{"formula": "Ge dangling bond with three Ge back-bonds in the near-interface region of Ge(111) covered by GeO2", "case": "0.9 Å into the Ge from interface 2, total charge 0, reaction: Ge• + H2 → Ge-H + H", "xc": "RPBE", "remark": "one path at one site in one model; the released atom ends up bonded, not free; not checked against measurements", "energy of the initial state relative to the neutral dangling bond alone and H2 in the gas [eV]": 0.34, "energy of the transition state relative to the neutral dangling bond alone and H2 in the gas [eV]": 1.93, "energy of the final state relative to the neutral dangling bond alone and H2 in the gas [eV]": 1.07}
{"formula": "near-interface Ga dangling bond with three N back-bonds at Al2SiO5/GaN(0001)", "case": "0.9 Å into the GaN from interface 1, the Ga face, (0001), of GaN against Al2SiO5, total charge 0, reaction: among the atoms of Ga• + H2, a step that breaks H-H and forms Ga-H", "xc": "DFT (r2SCAN)", "remark": "one path at one site in one model; not checked against measurements", "energy of the initial state relative to the neutral dangling bond alone and H2 in the gas [eV]": 1.03}